DFT results

Zn3Fe2SiS8 [P-4] was studied in r²SCAN, where its maximum local magnetic moment equals 3.43 Bohr magnetons, its J_s equals 0.00 T and its lowest energy among non-FM spin configurations, referenced to FM equals -477 meV per magnetic atom.